First-principles data

Within DFT-PBEsol, Mg2CuZnO4 (Pmmm, #47) (remark: doubtful: the cell and its end members may not have kept one structure) is found to have an energy of mixing ΔE_mix (reference states: Mg3ZnO4 and Cu3ZnO4, both in space group Pmmm) of 1.769 meV atom⁻¹.